hybrid DFT (HSE06) predicts that a (1 1 0) slab of YZrN<sub>2</sub> (#123) (7.0 Å film) has a near-Fermi-level density of states (DOS, window half-width ≈ 0.2 eV) of 0.150 states/eV per atom.
DFT (r2SCAN) predicts that P replacing N in Ti<sub>4</sub>C<sub>3</sub>N (#221) (1 in 4) has a near-Fermi-level density of states (DOS, window half-width ≈ 0.4 eV) of 0.245 states/eV per atom.